First-principles data

Within DFT-PBEsol, Ga2In2P3Sb (No. 42) is found to have a cell volume per atom of 24.6 A^3/atom.
Within DFT (LDA), the Ga_Ge defect in chalcopyrite-type zinc germanium phosphide (1-in-8 replacement) is found to have a computed largest energy gap near the Fermi level of 1.046 eV and a computed energy gap between occupied and unoccupied states of 0.000 eV. As measured, undoped ZnGeP2 (chalcopyrite, I-42d) has a band gap of 2.2 eV (298 K).
Within DFT-PBEsol, the CoFe (010) surface (No. 65) (4.0 Å thick film) is found to have a surface energy γ of 2.56 J m⁻².
Cu3InO2 (No. 166) was studied in DFT-PBEsol, where its lattice parameter along the a axis equals 5.697 Å, its c-axis lattice parameter equals 9.752 Å, its density equals 6.133 g/cc, its mean nearest-neighbour distance equals 1.936 Å and its smallest interatomic separation equals 1.836 Å.
the CoSiTi (10-10) surface (No. 189) (5.2 Å thick film) was studied in DFT (LDA) (remark: doubtful: it includes the strain energy of another functional's geometry), where its surface energy γ equals 3.35 J m⁻².
The Zn_Al defect in AlCu2InO4 (No. 166) (1-in-4 replacement) was studied in DFT-PBEsol, where its energy of substitution equals 4.10 eV.
Within DFT-PBEsol, a neutral Ga vacancy (site 2 of 3) in InGa5N6 (R3) (24-atom cell, from the pure elements) is found to have an energy of formation of 7.62 eV.
Within SevenNet-0 (machine-learned potential), the Si_Al defect in lead aluminate (No. 40) (1-in-12 replacement) is found to have an energy of substitution of 0.42 eV.